DFT results

[DFT-r2SCAN] Σ21 (4-21)[11-2] symmetric tilt grain boundary in rock-salt MgO (remark: from thin grains and few k-points, so it can be tenths of an eV off): position of the highest occupied level relative to the bulk valence band edge = 0.10 eV, lowest unoccupied level relative to the bulk conduction band minimum = -1.55 eV